SnPbSTe (space group R3m) | MACE-MPA-0 (machine-learned potential) | formation energy from the elements -0.41 eV atom⁻¹
GeSiSO3 (space group P1) | PBE+D3(BJ) (remark: doubtful: it includes the strain energy of another functional's geometry) | formation energy from the elements -1.70 eV atom⁻¹
HfNiSi2 (space group Pmn2_1, #31) | WC (remark: doubtful: it includes the strain energy of another functional's geometry) | formation energy from the elements -0.64 eV atom⁻¹
IrSnO4 (space group Cmmm, #65) | PBE | formation energy from the elements -1.13 eV atom⁻¹
Ti3CN2 (space group P-3m1) | LDA (remark: doubtful: it includes the strain energy of another functional's geometry) | formation energy from the elements -1.96 eV atom⁻¹
1T-TiTe2 (space group P-3m1) | LDA | formation energy from the elements -0.73 eV atom⁻¹ [observed: formation enthalpy = -50.9 kcal/mol]
Cd6Te3S2Se (space group Cm, #8) | PET-OMat-S (machine-learned potential) | formation energy from the elements -0.53 eV atom⁻¹
NbMo3Se5Te3 (space group P3m1, #156) | PBE (remark: doubtful: it includes the strain energy of another functional's geometry) | formation energy from the elements -0.51 eV atom⁻¹
Si2CGe (space group R3m, #160) | PBEsol | formation energy from the elements 0.30 eV atom⁻¹
GaAl5As5P (space group Pm, #6) | LDA (remark: doubtful: it includes the strain energy of another functional's geometry) | formation energy from the elements -0.45 eV atom⁻¹
tetragonal WSi2 (space group I4/mmm) | LDA | formation energy from the elements -0.43 eV atom⁻¹ [observed: formation enthalpy = -91.8 kJ/mol, or -0.317 eV/atom]
Cd6Se5S (space group P31m, #157) | r²SCAN+rVV10+SOC (remark: doubtful: it includes the strain energy of another functional's geometry) | formation energy from the elements -0.74 eV atom⁻¹
GeS2 (space group P4_2/nmc, #137), free-standing 2D crystal, 1-layer-thick film | PBE+D3(BJ) | formation energy from the elements -0.33 eV atom⁻¹
Ni2Al5 (space group P6_3/mmc, #194) | LDA (remark: doubtful: it includes the strain energy of another functional's geometry) | formation energy from the elements -0.44 eV atom⁻¹
Al4AsP3 (space group P-43m, #215) | AM05 (remark: doubtful: it includes the strain energy of another functional's geometry) | formation energy from the elements -0.50 eV atom⁻¹
Sn3SiGe2C6 (space group Cm, #8) | MACE-MPA-0+D3(BJ) (machine-learned potential) | formation energy from the elements 0.49 eV atom⁻¹